First-principles data

Compound & Space group & Case & Theory & Result \\
\hline
NiCu$_2$ & I4/mmm, tetragonal & -1.6% [110] uniaxial strain & PET-OMAD-S (machine-learned potential) & strain energy per atom 0.728 meV per atom; σ$_{uniaxial}$ (tensile > 0) -1.297 GPa \\
Mo3S3Se2Te & Cm & +0.75% biaxial strain in the (001) plane & MACE-MPA-0+D3(BJ) (machine-learned potential) & strain energy per atom 1.608 meV per atom; average in-plane normal stress (+ tensile, − compressive) 1.697 GPa \\